r2SCAN+rVV10 predicts that Sr5Ga2Bi in I4/mcm has a largest atom-resolved magnetic moment of 0.09 μB, a magnetisation μ0M of 0.09 T and an unsigned degree of spin polarisation at EF of 40 %.
r2SCAN+rVV10 predicts that PdSe2O5 in C2/c has a ΔEf of -0.73 eV per atom.